{"formula": "cubic Y2O3", "case": "Ni atom occupying an Y lattice site, Y site surrounded by 6 O atoms averaging 2.28 Å away, m_tot(q = -2) = 1 μB, m_tot(q = -3) = 0 μB, q = -2 not in its ground-state configuration", "xc": "DD-r²SCAN", "remark": "it has rearranged away from the named sites", "ΔQ (-2/-3) [amu^½ Å]": 3.88, "ΔR_max between charge states -2 and -3 [Å]": 0.45}
{"formula": "rutile TiO2", "case": "Au atom occupying a Ti lattice site, net spin moment: 1 μB for charge -2, 0 μB for charge -3, metastable defect configuration for charge -2", "xc": "HSE06 hybrid DFT", "remark": "depends on the cell's size; a lower state was found", "ΔQ (-2/-3) [amu^½ Å]": 2.06, "ΔR_max between charge states -2 and -3 [Å]": 0.20}